Calculated properties

Q: What does r²SCAN give for the Co$_8$RhGe$_8$Te$_7$(001) surface (space group P1, #1)?
A: The γ$_{surf}$ is 0.54 J/m².

Q: What does r2SCAN+rVV10 give for the (110) surface of TiNbRu2 (space group Fm-3m)?
A: The γ$_{surf}$ is 2.49 J/m².

Q: What does r²SCAN give for the ordered Hg$_{0.75}$Zn$_{0.25}$Se(110) surface (space group I$\bar{4}$2m, #121)?
A: The γ$_{surf}$ is 0.24 J/m².

Q: What does G0W0 with spin-orbit coupling give for LiSr4B3N6 (space group Im-3m)?
A: The calculated bandgap energy is 3.94 eV.